An F atom (bonded to C; one of 6 alike) of intact adsorbed hexafluoroacetylacetone (enol) on bare Pt(111) surface (areal coverage of 0.94 per square nanometer) was studied in r²SCAN+rVV10, where its bond length F-C equals 1.34 Å and its height above the adsorbate-free surface's top heavy atom equals 3.1 Å.